Simulation summary

Task: estimate the HSE06 result for monoclinic B2 Ba2 Ca1 Se6 (C2/m).
Answer: calculated density 4.401 g cm⁻³, mean distance to the closest neighbouring atom 2.293 angstrom, unit-cell parameter a 12.03 angstrom, length of lattice vector b 6.884 angstrom, cell length c 8.415 angstrom and lattice parameter β (conventional cell) 118.7 degrees

Task: estimate the PBEsol result for monoclinic Pb3 S1 Se1 Te2 Zn1 (Pm).
Answer: calculated density 7.408 g cm⁻³, mean distance to the closest neighbouring atom 2.691 angstrom, unit-cell parameter a 7.388 angstrom, length of lattice vector b 4.354 angstrom, cell length c 7.563 angstrom and lattice parameter β (conventional cell) 104.0 degrees

Task: estimate the r2SCAN result for CaLa2BSn (C2/m).
Answer: calculated density 5.132 g cm⁻³, mean distance to the closest neighbouring atom 2.842 angstrom and average distance d_avg from B to the 6 nearest atoms 2.625 angstrom

Task: estimate the PBEsol result for orthorhombic Cd6 Se1 Te5 (I222).
Answer: calculated density 6.554 g cm⁻³, mean distance to the closest neighbouring atom 2.764 angstrom, unit-cell parameter a 4.511 angstrom, length of lattice vector b 7.695 angstrom, cell length c 20.31 angstrom and average distance d_avg from Te to the 4 nearest atoms 2.832 angstrom

Q: What does r2SCAN give for orthorhombic As2 Co2 Fe1 Ta1 (Pmc21)?
A: The calculated density is 10.46 g cm⁻³, the mean distance to the closest neighbouring atom is 2.396 angstrom, the unit-cell parameter a is 3.689 angstrom, the length of lattice vector b is 6.976 angstrom, the cell length c is 6.225 angstrom and the average distance d_avg from Ta to the 15 nearest atoms is 2.865 angstrom.

Q: What does PBEsol give for tetragonal As2 Bi1 Hg4 K1 (P4mm)?
A: The calculated density is 9.186 g cm⁻³, the mean distance to the closest neighbouring atom is 2.914 angstrom, the unit-cell parameter a is 5.281 angstrom, the average distance d_avg from Bi to the 5 nearest atoms is 2.949 angstrom and the average distance d_avg from As to the 5 nearest atoms is 2.863 angstrom.

Q: What does r2SCAN give for orthorhombic Cd2 La6 Ru6 Zn1 (Immm)?
A: The calculated density is 8.468 g cm⁻³, the mean distance to the closest neighbouring atom is 2.773 angstrom, the unit-cell parameter a is 5.821 angstrom, the length of lattice vector b is 8.468 angstrom, the cell length c is 13.77 angstrom and the average distance d_avg from Zn to the 4 nearest atoms is 2.705 angstrom.

Task: estimate the r2SCAN result for tetragonal Co8 Nb1 W3 (P-4m2).
Answer: calculated density 12.36 g cm⁻³, mean distance to the closest neighbouring atom 2.486 angstrom, average distance d_avg from Nb to the 16 nearest atoms 2.818 angstrom and average distance d_avg from W to the 16 nearest atoms 2.802 angstrom